At the r2SCANh level, tetragonal ordered Sn0.5Ge0.5Te [#123] (remark: doubtful: it includes the strain energy of another functional's geometry) shows an E_mix (ref. SnTe and GeTe, both Fm-3m) of 40.38 meV atom⁻¹.